First-principles data

Ta2NbGe6 (C222) | PBEsol+DMFT | maximum PM-phase persistent d-shell moment: 0.046 μ_B | largest instantaneous d-shell moment m_inst: 1.726 μ_B | quasiparticle mass enhancement: 1.026
Hf2TaMo3 (P4mm) | PBEsol+DMFT | maximum PM-phase persistent d-shell moment: 0.129 μ_B | largest instantaneous d-shell moment m_inst: 1.749 μ_B | quasiparticle mass enhancement: 1.057
delafossite PdCoO2 (R-3m), +2.4% shear strain between [11-20] and [0001] | PBEsol+DMFT | maximum PM-phase persistent d-shell moment: 0.064 μ_B | largest instantaneous d-shell moment m_inst: 1.033 μ_B | quasiparticle mass enhancement: 1.222
tetragonal Ge2 Sb2 Ti1 Zr1 (P4mm) | PBEsol+DMFT | maximum PM-phase persistent d-shell moment: 0.097 μ_B | largest instantaneous d-shell moment m_inst: 1.639 μ_B | quasiparticle mass enhancement: 1.063